First-principles data

monoclinic ZrO₂, Pb_Zr center, charge +1, spin 1/2, about C1 symmetry, nucleus: Zr with 7 O at 2.06 to 2.28 Å, 2.13 Å from the atom with the most spin by DFT-HSE06 (remark: the isotropic part is numerically unsure by about 3 MHz; the isotropic part lacks core polarization) -> ⁹¹Zr principal hyperfine coupling constant of smallest magnitude 8.25 MHz, zirconium-91 principal hyperfine coupling (intermediate in magnitude) 8.76 MHz, zirconium-91 principal hyperfine coupling (largest in magnitude) 9.81 MHz
AlN, Zr_Al–Hᵢ center, charge +1, spin 1/2, about Cs symmetry, nucleus: Zr with 5 N at 2.04 to 2.90 Å and 1 H at 2.09 Å, part of the defect, 2.09 Å from the atom with the most spin by DFT-HSE06 (remark: this charge is never the stable one; the isotropic part is numerically unsure by about 3 MHz; the isotropic part lacks core polarization) -> ⁹¹Zr principal hyperfine coupling constant of smallest magnitude -11.5 MHz, zirconium-91 principal hyperfine coupling (intermediate in magnitude) 28.2 MHz, zirconium-91 principal hyperfine coupling (largest in magnitude) 28.8 MHz
HfZrO4 (Pc), La on Zr's site next to Ta on Hf's site, polar orthorhombic phase, Hf and Zr in alternate (001) planes, charge -1, spin 1/2, about C1 symmetry, nucleus: Zr with 7 O at 2.04 to 2.26 Å, 3.45 Å from the atom with the most spin by DFT-HSE06 (remark: hardly checked against measurements for such a metal; the isotropic part is numerically unsure by about 3 MHz; the isotropic part lacks core polarization) -> ⁹¹Zr principal hyperfine coupling constant of smallest magnitude -6.27 MHz, zirconium-91 principal hyperfine coupling (intermediate in magnitude) -6.67 MHz, zirconium-91 principal hyperfine coupling (largest in magnitude) -7.66 MHz
ZrSiO₄ (I4₁/amd, No. 141), Vac_O center, charge +1, spin 1/2, about Cs symmetry, nucleus: Zr with 7 O at 2.03 to 2.27 Å, 3.78 Å from the atom with the most spin by DFT-HSE06 (remark: this charge is never the stable one; the isotropic part is numerically unsure by about 3 MHz; the isotropic part lacks core polarization) -> ⁹¹Zr principal hyperfine coupling constant of smallest magnitude -4.93 MHz, zirconium-91 principal hyperfine coupling (intermediate in magnitude) -6.57 MHz, zirconium-91 principal hyperfine coupling (largest in magnitude) -18.0 MHz